Calculated properties

bare amorphous InGaZnO4, O atom (in C2H5O; bonded to C, and to 2 Zn of the surface) of reacted Si(OEt)4 (split into C6H15O3Si (on O and Zn) and C2H5O (on Zn)), coverage 0.86 per nm² by r²SCAN on r²SCAN+rVV10 geometries (remark: one small patch, and a learned potential made the glass; other products may be lower) -> Bader charge on O in the ground state -1.21 e, QTAIM charge of O in the presence of the core hole, including the hole's charge -0.73 e, ΔN_Bader of the adsorbate (core-hole state minus ground state, overestimates charge transfer) 0.28
a-HfO2 functionalized with OH at 6.7 groups/nm², O atom (bonded to 2 H, and to Hf of the surface; donating an H bond to O) of intact adsorbed H2O, coverage 0.84 × 10¹⁴ cm⁻² by r²SCAN on r²SCAN+rVV10 geometries (remark: one small patch, and a learned potential made the glass) -> Bader charge on O in the ground state -1.30 e, QTAIM charge of O in the presence of the core hole, including the hole's charge -0.82 e, ΔN_Bader of the adsorbate (core-hole state minus ground state, overestimates charge transfer) 0.22
low quartz (silica), complex of an interstitial Li atom and a C atom occupying a Si lattice site, net charge +1 e by r²SCAN -> O Bader charge (mean of 2 atoms, 1.2 Å from defect centre) -1.40 e, O Bader charge (mean of 2 atoms, 2.3 Å from defect centre) -1.40 e, Si Bader charge (mean of 2 atoms, 2.8 Å from defect centre) 3.23 e, O Bader charge (mean of 3 atoms, 3.1 Å from defect centre) -1.63 e, Si Bader charge (mean of 4 atoms, 3.6 Å from defect centre) 3.23 e, atoms-in-molecules (AIM) charge of one silicon atom 3.9 Å from the defect's center 3.23 e
clean α-Al2O3(0001), surface O atom (bonded to H and 3 Al; donating an H bond to O; 0.1 Å below the adsorbate-free surface's top heavy atom) beside reacted hexafluoroacetylacetone (enol) (split into C5HF6O2 (on Al) and H (on O)), coverage 0.73 × 10¹⁴ cm⁻² by r²SCAN on r²SCAN+rVV10 geometries (remark: other products may be lower) -> Bader charge on O in the ground state -1.53 e, QTAIM charge of O in the presence of the core hole, including the hole's charge -0.97 e
O-covered Mo(110) (0.50 ML, threefold sites, 2×1), surface O atom (bonded to 3 Mo, and to Ru of the adsorbate; 0.1 Å above the adsorbate-free surface's top heavy atom; one of 2 alike) beside intact adsorbed (benzene)(1,3-cyclohexadiene)ruthenium, coverage 0.89 × 10¹⁴ cm⁻² by r²SCAN on r²SCAN+rVV10 geometries (remark: partly dissociated, with a bond stretched by over 18%; at best metastable, as a reacted form is lower) -> Bader charge on O in the ground state -1.11 e, QTAIM charge of O in the presence of the core hole, including the hole's charge -0.77 e, initial-state O 1s CLS range over like atoms (max − min) 0.07 eV
monoclinic zirconia (P21/c, no. 14), As atom occupying a Zr lattice site, charge +1, atom: O with 3 Zr at 2.05 to 2.11 Å, 3.0 Å from the defect by r²SCAN -> ground-state Bader charge of O -1.28 e, Δq_Bader(O) relative to the pristine bulk 0.08 e